Simulation summary

r²SCAN predicts that the thallium silver zinc fluoride TlAgZnF6 in P-31c, #163 (at 300 kelvin) has a frequency below which phonons contribute 50% of κ_L of 30 1/cm and a frequency below which phonons contribute 90% of κ_L of 169 1/cm.
r²SCAN predicts that the lanthanum chromium selenide LaCrSe3 in Pnma, #62 (at 600 kelvin) has a median mean free path Λ of thermal energy carriers of 9.4 nm, a median speed of heat-carrying phonons of 2.2 km s⁻¹ and a τ_median of heat-conducting phonons of 4.1 ps.
r²SCAN predicts that In2SnTeO8 in Cmmm, #65 (at 600 kelvin) has a cutoff frequency for 50% of the phonon heat transport in 100 nm grains of 106 1/cm and a cutoff frequency for 90% of the phonon heat transport in 100 nm grains of 250 1/cm.
r²SCAN predicts that SrZr(BO3)2 in R-3, #148 (at 300 kelvin) has a percentage ratio of third-order to harmonic forces under classical thermal sampling of 14, a percentage contribution of four-phonon processes to the scattering of heat-carrying phonons of 9 and a percentage of lattice thermal conductivity from wave-like tunnelling of 6.